Simulation summary

PBEsol run on cubic diamond (C), F on a lattice site, charge +1 (remark: from a small supercell, whose images affect the defect strongly) finished: nearest-neighbor F–C distance = 1.54 Å, F–C stretching force constant for the nearest C atom = -3.0 eV/Å², interatomic distance r between F and its 2nd–4th closest C atoms = 1.89 Å, F–C stretching force constant for the 2nd to 4th nearest C atoms = 0.8 eV/Å²